DFT results

rev-vdW-DF2 gives the reaction Mo(CH2CHCH2)Cp(CO)2* → Mo(CH2CHCH2)Cp(CO)* + CO* on Mo(110) precovered with 4.6 NH per nm² (1.75 nm² surface supercell) (remark: the barrier may be too high, as the path starts above the reactants' lowest state) a TS Mo···C distance (bond cleavage) of 2.61 Å, a ν‡ (magnitude of the imaginary frequency, fixed slab) of 51 cm^-1, a net Bader charge on the adsorbate in the activated complex of -2.81 e and a ZPE correction to E_a,fwd of -0.01 eV.